{"compound": "rhombohedral Hf₂Ta₃C₅", "space_group": "R3̄m", "method": "DFT-LDA", "density of states N(E) averaged over approximately E_F ± 0.4 eV [states/eV per atom]": 0.269}
{"compound": "WSiC2", "space_group": "P63mc", "system": "Bi substituting for Si, 25% Bi", "method": "BLYP", "density of states N(E) averaged over approximately E_F ± 0.4 eV [states/eV per atom]": 0.347}
{"compound": "cubic HfCo₂", "space_group": "Fd3̄m", "system": "neutral cobalt-on-hafnium antisite defect (Co_Hf), 24-atom host supercell", "method": "GGA-PBEsol", "density of states N(E) averaged over approximately E_F ± 0.4 eV [states/eV per atom]": 1.272}
{"compound": "cubic Li₂AuGe", "space_group": "F4̄3m", "method": "PBE+D3(BJ)", "density of states N(E) averaged over approximately E_F ± 0.4 eV [states/eV per atom]": 0.244}
{"compound": "hexagonal Ti₂MoCN₂", "space_group": "P6̄m2", "system": "oxygen at the nitrogen position (O_N), 1/8 substitution", "method": "GGA-PBE", "density of states N(E) averaged over approximately E_F ± 0.4 eV [states/eV per atom]": 0.585}
{"compound": "fluorite-type CoSi₂", "method": "r²SCAN", "density of states N(E) averaged over approximately E_F ± 0.4 eV [states/eV per atom]": 0.332}
{"compound": "trigonal Si₂CGe", "space_group": "P3m1", "system": "neutral carbon monovacancy (V_C) (site 1 of 2), 32-atom host supercell", "method": "GGA-PBE", "remark": "doubtful", "density of states N(E) averaged over approximately E_F ± 0.4 eV [states/eV per atom]": 0.206}
{"compound": "ScAl2P3", "space_group": "P-6m2", "system": "C substituting for P (next to 6 Al), 1 in 12", "method": "MS2", "density of states N(E) averaged over approximately E_F ± 0.4 eV [states/eV per atom]": 0.248}